rhombohedral Ga1 In1 O4 Zn1 (R3m, rhombohedral), interstitial Mg (Mg_{i}) / r2SCAN with HSE06 band edges (remark: a further charge may be stable; a lower state may be missing) / highest stable defect charge state 2 e / lowest stable defect charge state 0.00 e
a free-standing (110) film of 8 cation layers cut from monoclinic (P21/c) ZrO2, with 3 × (O replaced by NH) on each face per 39 Å² cell / HSE06 on r2SCAN+rVV10 geometries (remark: not checked against measurements; sensitive to the arrangement of H; the k-mesh can miss a band edge) / mean IE of the two faces 5.63 eV / EA (average of both surfaces) 1.15 eV / calculated VBM–CBM gap (counting any surface states) 4.48 eV
clean (010)-oriented NiSi surface (Pnma convention, b shorter than a and c), surface Ni atom (bonded to 5 Si, and to Al of the adsorbate; 0.1 Å below the adsorbate-free surface's top heavy atom) beside reacted AlEt3 (split into C4H10Al (on Ni) and C2H5 (on Si)), coverage = 0.89/nm2 / RPBE ΔSCF on r2SCAN+rVV10 geometries (remark: its lab check passed, but had no case like this; the thin slab distorts; the surface is metastable, as it has a lower form; other products may be lower) / Ni 2p3/2 BE shift from the substrate signal -0.53 eV
neutral Cr atom interacting with a neutral Co atom in vacuum, energy: CM frame, scattering: classical, potential: repulsive part, state: lowest found / scalar-relativistic LDA (remark: not checked against measurements) / momentum-transfer cross section at 100 eV 2.86 Å² / momentum-transfer cross section at 300 eV 1.82 Å² / momentum-transfer cross section at 1000 eV 1.01 Å² / momentum-transfer cross section at 3000 eV 0.529 Å²
gas-phase reaction AlMe2(NEt2) → AlHMe2 + EtN=CHMe / PBE0-D3(BJ) (remark: not checked against measurements) / reaction enthalpy change, ΔH_rxn (298 K) 171.1 kJ mol⁻¹ / entropy of reaction, ΔS_rxn (T = 298 K, P = 1 bar) 183 J/(mol K)
vacant O site near the boundary between non-crystalline SiO2 and non-crystalline InGaZnO4, 0.1 Å into the amorphous SiO2 from interface 2, total charge +1, reaction: H in the O vacancy → the vacancy + H on a nearby anion / HSE06 + transition-state theory with a kT/h prefactor (remark: one path at one site in one model; may include a change elsewhere in the stack; not checked against measurements) / lg(kf/s⁻¹), ZPE-corrected, at 125 °C -8.9 / lg(kf/s⁻¹), ZPE-corrected, at 400 °C 0.2 / log10 of the ZPE-corrected reverse rate constant in s⁻¹ at 125 °C -2.0 / log10 of the ZPE-corrected reverse rate constant in s⁻¹ at 400 °C 4.3
a-MoO3 with 4.1 OH/nm² (Mo native oxide model), tricarbonyl(trimethylenemethane)ruthenium adsorbed on a full inhibitor layer of 3-hexyne (bound by hexyne + H* → C6H11*; 2.7 per nm²), surface cell area 1.46 nm² / transition-state theory on optB88-vdW//r2SCAN+rVV10 (remark: not checked against measurements; one patch of a glass that a learned potential made; with estimated vibrations) / log10 k_des (k_des in s⁻¹) for desorption of the intact molecule at 150 °C 10.5 / log10 k_des (k_des in s⁻¹) for desorption of the intact molecule at 250 °C 11.8 / log10 k_des (k_des in s⁻¹) for desorption of the intact molecule at 350 °C 12.7
dissociative ionization of gaseous V(O)H3 by electron impact to give rearranged VH3⁺, neutral O and 2 outgoing electrons / ωB97M-V//ωB97X-D3(BJ) (remark: not checked against measurements; unsure, as CCSD(T) disagrees) / reaction threshold energy from thermochemistry at 0 K 12.67 eV
polar Pca2₁ ZrO2 with cation-site fractions of 3.12% Sc and 3.12% V, fully relaxed, one Zr30ScVO64 special quasirandom structure (SQS), single-domain, x_1 along the long axis and x_3 along P, with P referenced to fluorite / r2SCAN (remark: not checked against measurements) / e33 piezoelectric coefficient -1.59 C/m² / e31 piezoelectric coefficient -2.40 C/m² / e32 piezoelectric coefficient -2.02 C/m² / e15 piezoelectric coefficient -0.46 C/m² / e24 piezoelectric coefficient 0.72 C/m²
amorphous Si3N4 with 4.3 NH2 and 4.3 NH per nm², carrying the product of Ru(tmm)(CO)3 → Ru(tmm)(CO)2* + CO, reaction Ru(tmm)(CO)2* + H2 → Ru(tmm)(CO)(H2)* + CO, 1.16 nm² supercell, gas pressure 10 Pa / transition-state theory on optB88-vdW//r2SCAN+rVV10 (remark: not checked against measurements; a lower path may exist; its edge-sharing tetrahedra may be unusually reactive; one patch of a glass that a learned potential made; the slab has a lower form; with estimated vibrations) / base-10 logarithm of the per-site net rate in s⁻¹ at 150 °C, assuming no competing reactions -17.3 / base-10 logarithm of the per-site net rate in s⁻¹ at 250 °C, assuming no competing reactions -13.3 / base-10 logarithm of the per-site net rate in s⁻¹ at 350 °C, assuming no competing reactions -10.5 / base-10 logarithm of the per-site net rate in s⁻¹ at 450 °C, assuming no competing reactions -8.5
reaction H2O* + O* → 2 OH* on Mo/N-terminated β-Mo2N(001) / harmonic transition-state theory on rev-vdW-DF2 (remark: this method missed its lab check on barriers; a lower minimum than the products' lies just after the saddle; no saddle, as the path falls straight to the products) / log10 of the reverse rate coefficient in s⁻¹ per surface site at 300 °C, for unit coverages of the reacting species 11.4
vacant O site near the boundary between non-crystalline Al2O3 and non-crystalline InGa3Zn2O8, 1.9 Å into the amorphous Al2O3 from interface 2, total charge +2, reaction: H in the O vacancy + H on a nearby anion → the vacancy + H2 / r2SCAN + transition-state theory with a kT/h prefactor (remark: one path at one site in one model; not checked against measurements) / lg(kf/s⁻¹), ZPE-corrected, at 125 °C 0.8 / lg(kf/s⁻¹), ZPE-corrected, at 400 °C 6.0 / log10 of the ZPE-corrected reverse rate constant in s⁻¹ at 125 °C 5.0 / log10 of the ZPE-corrected reverse rate constant in s⁻¹ at 400 °C 8.5
α-cristobalite SiO2(101) with 4.9 single silanols per nm², reaction Ga-O-H* + HfCl4 → Ga-O-HfCl3* + HCl (next cycle's ligand exchange; following O-H* + GaMe3 → O-GaMe2* + CH4 and then O-GaMe2* + H2O → O-GaMe(OH)* + CH4 and then O-GaMe(OH)* + H2O → O-Ga(OH)2* + CH4; the grafted Ga is bonded to one O and one OH of the surface), 1.63 nm² cell / RPBE//r2SCAN+rVV10 (remark: r2SCAN+rVV10 missed its lab check on barriers) / surface reaction barrier from the adsorbed reactant, E_act 0.89 eV / apparent barrier referenced to separated reactants 0.55 eV / reverse barrier height with respect to the products in their adsorbed state 0.03 eV / energetic span of the reaction path, desorption included (largest rise from any state to a later one) 0.89 eV
shorted metal-ferroelectric-metal structure of Pca2_1 Hf0.5Zr0.5O2(001) with Mo(110) as top and bottom electrodes, 8 cation planes thick, ordered alloy, bcc Mo strained to fit the film, abrupt single-domain model, polarization counted from cubic fluorite, with 1/2 O removed for each outermost cation at its top interface, polarized away from the top interface / PBEsol on r2SCAN+rVV10 geometries (remark: not checked against measurements) / Φn(top interface) − Φn(stoichiometric top interface) -0.12 eV
aqueous Si–N hydrolysis (cluster: Si(NH2)3-NHSi(CH3)3, model for: SiCN, reagent: H2O, assisting species: H3PO4), associative attack at 1 molar etchant, with 3 more water molecules included explicitly / ωB97M-V/SMD//B3LYP-D4 (remark: this method missed its lab check) / electronic energy of the seventh transition state relative to the separated reactants (Si-N breaks) -145.4 kJ/mol / electronic energy of the exit-channel complex relative to the separated-reactant asymptote -208.0 kJ mol⁻¹
the gas-phase abstraction TiCl4 + SiCl3 → TiCl3 + SiCl4 / PBE0-D3(BJ)//ωB97X-D3(BJ) (remark: the same calculation in ωB97M-V missed its lab check on activation energies) / doublet TS enthalpy relative to isolated reactants (T = 298 K) -9.4 kJ mol⁻¹
monolayer α-In2Se3, biaxial strain: -2%, polarization reversal: uniform, lattice: fixed / LDA (remark: not checked against measurements) / switching barrier 22.76 meV per 5-atom cell
gas-phase reaction Hf(N(CH3)2)3Cp + cyclo[NHSiH2NHSiH2] → Hf(cyclo[NSiH2NHSiH2])(N(CH3)2)3 + CpH, second reactant: a molecular model of a silazane ring of two Si; surface modeled: silicon nitride / ωB97M-V//ωB97X-D3(BJ) / ratio of the Eckart tunneling-corrected to the uncorrected rate constant for the highest TS at 100 °C 3.4 / ratio of the Eckart tunneling-corrected to the uncorrected rate constant for the highest TS at 200 °C 2 / ratio of the Eckart tunneling-corrected to the uncorrected rate constant for the highest TS at 300 °C 1.6 / ratio of the Eckart tunneling-corrected to the uncorrected rate constant for the highest TS at 400 °C 1.4
an isolated pair of neutral P and Cs atoms, lowest electronic state found, relative to the separate atoms / scalar-relativistic r2SCAN (remark: not checked against measurements) / V(r = 0.6 Å) 888.4 eV / V(r = 0.7 Å) 538.7 eV / V(r = 0.8 Å) 342.6 eV / V(r = 0.9 Å) 230.5 eV / V(r = 1 Å) 161.2 eV / V(r = 1.1 Å) 111.9 eV
a free-standing (011) film of 8 cation layers cut from monoclinic (P21/c) Hf0.5Zr0.5O2, Hf and Zr in alternate planes, with 1 H2O taken up on each face per 38 Å² cell / LDA on r2SCAN+rVV10 geometries (remark: not checked against measurements; sensitive to the arrangement of H) / magnitude of the vacuum-level step across the film 0.01 eV
the reaction cyclo[CH2CH2CH2CH2CH]* → cyclo[CH2CH2CH2CHCH]* + H* on Al-terminated θ-CuAl2(001) / harmonic transition-state theory on RPBE//rev-vdW-DF2 / log10 of the rate constant of the forward reaction in s⁻¹ at 200 °C 2.5 / log10 of the rate constant of the forward reaction in s⁻¹ at 300 °C 4.3 / log10 of the rate constant of the forward reaction in s⁻¹ at 400 °C 5.6 / log10 of the reverse rate coefficient in s⁻¹ per surface site at 300 °C, for unit coverages of the reacting species 6.5
H2O adsorbed on bare hexagonal La2O3(0001), coverage 0.83 × 10¹⁴ cm⁻², molecular state / RPBE-D3//r2SCAN+rVV10 / adsorption energy E_ads (negative = exothermic) -0.50 eV
otherwise H-terminated Si(001)-(2×1), reaction Si2H5* → SiH* + SiH4(g) (elimination from an adsorbed fragment; the group's SiH3 leaves with one of its own H atoms) at the two atoms of one dimer (Ge-Si2H5 and Ge-H), 2.36 nm² supercell / transition-state theory on RPBE//r2SCAN+rVV10 (remark: not checked against measurements; the products lie above the transition state) / log k (base 10, s⁻¹) relative to the beginning of the reaction pathway, T = 400 °C 1.5 / log k (base 10, s⁻¹) relative to the beginning of the reaction pathway, T = 600 °C 4.3 / log k (base 10, s⁻¹) relative to the beginning of the reaction pathway, T = 800 °C 6.1 / log k (base 10, s⁻¹) relative to the beginning of the reaction pathway, T = 1000 °C 7.3
gas-phase reaction WOCl4 → WCl4 + O / a collision-limit estimate on CCSD(T)//PBE0-D3(BJ) (remark: not checked against measurements) / upper bound on log10(k∞/s⁻¹) at 200 °C -47.5 / upper bound on log10(k∞/s⁻¹) at 300 °C -36.2 / upper bound on log10(k∞/s⁻¹) at 400 °C -28.3
H-terminated Si(111) with one H per top-layer Si atom, etch step (*Si)Si(OH)3 + HF(g) → *SiH + SiF(OH)3(g) (HF breaking the last Si-Si back bond; once the site has reacted with 2 H2O), 1.15 nm² supercell / r2SCAN+rVV10 (remark: not checked against measurements) / adsorption energy of the unreacted molecule (negative = exothermic) -0.55 eV / ΔEr from isolated reactants to desorbed products -1.84 eV / reaction energy before product desorption, relative to the separated reactants -2.25 eV / ΔE_des of the gaseous product 0.40 eV
Al1 N1, interstitial C (C_{i}), M_tot = 2 μ_B at q = 0, M_tot = 1 μ_B at q = -1, metastable state at q = 0 / r2SCAN (remark: the spin is unsure; this method missed its lab check) / acceptor level (0/-) above Ev 3.08 eV / acceptor level (0/-) below Ec 1.83 eV
amorphous indium gallium zinc oxide with an atomic ratio of In:Ga:Zn = 4:2:3, O atom (bonded to 3 In and 1 Zn; 3.41 Å from the defect) at an O vacancy holding two H (charge 0; as two H on metals; the missing O was bonded to 4 In; nearest metals In at 2.1 Å, In at 2.2 Å, In at 2.6 Å, In at 2.6 Å and In at 3.3 Å) / LAK on r2SCAN geometries (remark: such values missed their lab check; a learned potential made the glass; the sign means little, as η is near 1) / ¹⁷O quadrupolar coupling constant C_Q 2.18 MHz
reactant complex of the gas-phase ligand exchange Al(CH3CH(CH3)O)(CH3)2 + SiH3N(CH3)2 → Al(CH3CH(CH3)O)(N(CH3)2)(CH3) + SiH3CH3, multiplicity: singlet / ωB97X-D3(BJ) / ΔS(298 K, 1 bar) relative to separated reactants -223.3 J/(mol K) / d(O–Si) of the additional bond between the reactants 2.01 Å / MBO of the extra O–Si bond between the two reactants 0.46 / q_Hirshfeld (first reactant fragment) -0.06 e
reaction Rh(acac)* + O* → Rh* + CH3C(O)2CHC(CH3)O* on Rh(111), acac: acetylacetonate / r2SCAN+rVV10//rev-vdW-DF2 (remark: the same calculation in rev-vdW-DF2 missed its lab check; the saddle is only one stage's, and another may be higher; DFT didn't follow the whole path; the slab's lower magnetic state isn't used) / barrier height from the separately adsorbed reactants 1.42 eV
amorphous In-Ga-Zn oxide (In:Ga:Zn = 5:1:6), Zn atom (bonded to 5 O at 2.00 to 2.24 Å), defect-free, quenched sample 4 / r2SCAN (remark: such values missed their lab check; a learned potential made the glass) / C_Q (e²qQ/h) of ⁶⁷Zn 17.6 MHz / quadrupolar asymmetry parameter ηQ 0.49
hexagonal Hg (P6/mmm, hexagonal), at the r2SCAN equilibrium geometry / LAK (remark: the lattice has imaginary phonons at 295 K in one or more functionals) / product of bulk resistivity and electron mean free path for current along a, with constant mean free path 32.6 ×10⁻¹⁶ Ω m² / (ρ₀λ)_c, constant mean free path 50.3 ×10⁻¹⁶ Ω m² / resistivity scaling figure of merit ρλ (constant-λ approximation, from orientation-averaged σ) 36.9 ×10⁻¹⁶ Ω m²
AbA/BcB/CaC/AbA/BcB/CaC/AbA-stacked 7-layer WS2, registry given bottom first, anions in caps / r2SCAN+rVV10 (remark: not checked against measurements) / share of the CBM partial charge density in layer 4 from the bottom 0.00 % / share of the CBM partial charge density in layer 5 from the bottom 0.00 % / share of the CBM partial charge density in layer 6 from the bottom 0.00 % / share of the CBM partial charge density in layer 7 from the bottom 0.00 %